| Formula | Space group | Case | Functional | Remark | Result |
|---|---|---|---|---|---|
| In2GaAs2Sb | I4mm | - | PBE | - | volume 24.4 A^3/atom |
| ordered AlP0.5As0.5 | P3m1 | +1.2% shear strain between [0001] and [1-100] | PBEsol | doubtful | CBM effective mass 0.36 mₑ |
| GeC | Cm | - | revPBE | - | theoretical band-gap energy 0.00 eV |
| BaPbPI | Pmm2 | - | PBE | - | volume 49.1 A^3/atom |